According to GGA-PBEsol, a two-dimensional (2D) nanosheet of TiSnSSe$_3$ (remark: doubtful) has a work function of 5.69 eV.

At the rVV10 level, Pt5Se9Te (space group P3m1) shows a density of states within about 0.4 eV of the Fermi level of 0.327 states/eV per atom.

At the BLYP level, Nb on the Mo site in ScHfMo$_4$ (space group F$\bar{4}$3m) (1 out of 16) shows a density of states within about 0.4 eV of the Fermi level of 0.895 states/eV per atom.

At the HSE level, Ba$_2$IrO$_6$ (space group P6$_3$mc) shows a density of states within about 0.4 eV of the Fermi level of 0.505 states/eV per atom.

At the r²SCAN level, the (110) surface plane of BiAlPt₂Zr₂ (space group I4̄2d) (4.5 Å thin film) shows a mean distance to the nearest neighbour of 2.588 Å, a distance between the film's outermost nuclei of 3.043 Å and a shortest distance between two atoms of 2.468 Å.

According to PET-OMat-S+D3(BJ) (machine-learned potential), RuAlGa (space group Fdd2) has a transverse speed of sound in a polycrystal of 3.391 km/s and an elastic Debye temperature of 469.4 K.

According to r²SCAN, the (001) face of YNiGeSi (space group Cmcm) (4.0 Å thick film) has a mean distance to the nearest neighbour of 2.476 Å, a distance between the film's outermost nuclei of 2.229 Å and a shortest distance between two atoms of 2.262 Å.

According to evGW0@PBEsol, In$_2$Al$_2$PSb$_2$As (space group Cmm2) has a computed band gap of 0.76 eV.

According to vdW-DF-C09, Rh$_4$Co (space group I4/m) has a density of states within about 0.2 eV of the Fermi level of 1.427 states/eV per atom, a spin polarisation near the Fermi level of -3.79 % and a largest spin moment on one atom of 1.548 μB.

At the r²SCAN level, NiNbGe2 (space group P4/nmm) shows a net moment of 0.14 μB/atom.

According to HISS+SOC, a (100) slab of LaNiCuSi$_2$ (~8 Å thick, indexed on the ordered crystal's axes, outermost Cu replaced by Ag) has a computed band gap of 0.00 eV.

At the HSE level, S on the P site (next to 1 Al, 1 Ga and 2 In) in In$_3$Ga$_3$Al$_2$P$_8$ (space group Pmm2) (1 out of 16) shows a computed widest gap near the Fermi level of 1.793 eV and a computed gap between filled and empty levels of 0.000 eV.